{"formula": "an O vacancy near the interface of Si4O5N2 on Si(001)", "case": "0.3 Å into the amorphous Si4O5N2 from interface 1, total charge 0, reaction: Si-Si + HF → Si-F + H-Si", "xc": "HISS", "remark": "one path at one site in one model; the reactants have a lower arrangement; not checked against measurements", "energy change from the isolated neutral site and gaseous HF to the initial state [eV]": 0.96}
{"formula": "near-interfacial V_O in model 2 of an amorphous SiO₂/InGaZnO₄ bilayer, both layers amorphous", "case": "1.8 Å into the amorphous SiO2 from interface 1, total charge 0, reaction: Si-Si + HF → Si-F + H-Si", "xc": "HSE06", "remark": "one path at one site in one model; may include a change elsewhere in the stack; the reactants have a lower arrangement; not checked against measurements", "energy change from the isolated neutral site and gaseous HF to the initial state [eV]": -0.12}